DFT results

r2SCAN run on BaLa2In2S7 [Pbam, #55] finished: formation energy from the elements = -1.84 eV atom⁻¹
PET-MAD (a learned potential that was trained on r2SCAN), at its own relaxed structure and not DFT's run on AlCl3 [C2/m] finished: formation energy from the elements = -1.79 eV atom⁻¹ [experiment: formation enthalpy -704.2 kJ/mol (298.15 K)]
PBE run on RbPb2Br5 [I4/mcm] finished: formation energy from the elements = -1.15 eV atom⁻¹
B3LYP run on zinc-blende magnesium sulfide finished: formation energy from the elements = -1.76 eV atom⁻¹ [experiment: MgS (Fm-3m): formation enthalpy -346 kJ/mol (298.15 K)]
r2SCANh run on ErBiW2O9 [Pnma, #62] finished: formation energy from the elements = -2.50 eV atom⁻¹
optB86b-vdW run on CsNO3 [P31] finished: formation energy from the elements = -1.16 eV atom⁻¹ [experiment: formation enthalpy -506 kJ/mol (298 K)]
revTPSS run on Mo5Ge3 [P6_3/mcm, #193] finished: formation energy from the elements = -0.12 eV atom⁻¹
MS2 run on grossular garnet Ca3Al2Si3O12 finished: formation energy from the elements = -3.12 eV atom⁻¹ [experiment: formation enthalpy -6640 kJ/mol (grossular, 298.15 K)]